Task: estimate the r2SCAN with HSE06 band edges result for interstitial W in α-Al2O3 (space group R-3c) (remark: a lower state may be missing; spin-orbit coupling matters here, and is left out; less sure for a partly filled d or f shell; an unsure finite-size correction; the host's gap may be too narrow; the guest may have taken a host atom's site).
Answer: charge-state transition level (6+/5+) referenced to the VBM 1.24 eV, charge-state transition level (6+/5+) under the CBM 6.87 eV, charge-state transition level (5+/4+) referenced to the VBM 1.98 eV, charge-state transition level (5+/4+) under the CBM 6.13 eV, charge-state transition level (4+/3+) referenced to the VBM 3.13 eV and charge-state transition level (4+/3+) under the CBM 4.98 eV

Task: estimate the DD-r2SCAN result for Ta on Si's site in β-Si3N4 (space group P63/m) (net spin 0 μB at charge +1 and 1 μB at charge 0).
Answer: charge-state transition level (+/0) referenced to the VBM 3.56 eV and charge-state transition level (+/0) under the CBM 3.39 eV

Task: estimate the hybrid DFT (HSE06) result for the C(B)–v(B) complex in cubic BN (lowest formation energy configuration for each q) (remark: not checked against measurements).
Answer: charge-state transition level (0/-) referenced to the VBM 2.29 eV, ∂(ε(0/-1) − E_VBM)/∂P 4 meV/GPa and pressure coefficient of the (0/-1) transition level relative to the conduction band, as depth below the CBM 0 meV/GPa

Q: What does dielectric-dependent range-separated hybrid r2SCAN give for Ti on S's site in free-standing monolayer 2H-WS2 (remark: such values missed their lab check)?
A: The charge-state transition level (+/0) referenced to the VBM is 0.74 eV, the charge-state transition level (+/0) under the CBM is 2.19 eV, the (+1/0) transition level referenced to vacuum is -5.69 eV, the charge-state transition level (0/-) referenced to the VBM is 2.54 eV, the charge-state transition level (0/-) under the CBM is 0.39 eV and the (0/-1) transition level referenced to vacuum is -3.89 eV.